Crystal; Symmetry; System; Functional; Remark; Result
Zr2TiS6; P-3m1; P substituting for S (site 2 of 3), 1 in 24; DFT (LDA); doubtful: it includes the strain energy of another functional's geometry; substitutional energy 2.47 eV
At2Br; C2; sheet, 2 layers; DFT (LDA); -; cleaving energy 0.16 J/m2
In8Sn; I4/mmm; -; rMS-RPBEl; -; electronic DOS in a window of about ±0.2 eV centered on the Fermi energy 0.442 states/eV per atom
Sr6Ca6SnSi5; P-6; -; vdW-DF-C09; doubtful: it includes the strain energy of another functional's geometry; ΔH_f -0.58 eV per atom
Ga2AlN2P; Imm2; -; DFT-PBEsol; -; bulk elastic modulus 140 GPa
FeCo3Ge; Cmcm; -; MS-B86bl; -; magnetic moment per atom 1.44 Bohr magnetons per atom
Cs2MoOF5; -; thin (100)-oriented layer, approx. thickness: 10 Å, orientation: {110} (parent cubic basis); DFT-HSE06; -; magnetic moment per atom 0.11 Bohr magnetons per atom
(1 0 0) Hf5CN4 surface; C2/m; film 9.2 angstroms in thickness; r²SCAN+SOC; -; electronic DOS in a window of about ±0.2 eV centered on the Fermi energy 0.253 states/eV per atom
Co2Ni3Ru; P4/mmm; -; DFT-PBEsol; -; cell volume per atom 11.0 Å³ per atom
(0 1 0) K2BaCd2Te4 surface; C2/m; film 9.2 angstroms in thickness; GAM; doubtful: it includes the strain energy of another functional's geometry; surface energy per unit area 0.33 J/m2
Ba2CuGa7; P4mm; neutral Ga vacancy (site 3 of 5), supercell of 30 atoms; DFT-r2SCAN; -; electronic DOS in a window of about ±0.4 eV centered on the Fermi energy 0.376 states/eV per atom
(0 1 0) Rb2CaSn2Se4 surface; C2/m; film 6.2 angstroms in thickness; DFT-r2SCAN; doubtful: the cell's symmetry or starting geometry may have kept it from a lower structure; surface energy per unit area 0.38 J/m2